Calculated properties

Calculations on a (101)-cut slab of HfSiTi (about 10 Å thick (on the ordered crystal's own axes), with Ta for the outermost Ti) with GGA-PBEsol yield a mean nearest-neighbor separation of 2.635 Å, a thickness t measured between outermost atomic centres of 8.636 Å and a nearest-neighbour separation between a substitutional atom and the host film of 2.574 Å. With TM, we obtain for Au10Pd3W2Zn (space group Amm2, No. 38) (remark: doubtful: it includes the strain energy of another functional's geometry) a ΔE_f of 0.15 eV/atom. Calculations on Pd8Ge (space group I4/mmm) with r²SCAN yield a N(E) within ~0.4 eV of E_F of 1.011 states/eV per atom. With r²SCAN, we obtain for the (010) facet of CdHg4S6Zn (space group Cm, No. 8) (12.2 Å film) an IP of 6.02 eV.